Crystal; Symmetry; Method; Energy above the convex hull [meV/atom]; E_coh [eV atom⁻¹]; Density [g/cm3]; Heat of formation with spin-orbit effects included [eV atom⁻¹]
F4 Tl1; C2/m; r²SCAN+rVV10; 127; 2.72; 6.04; -1.517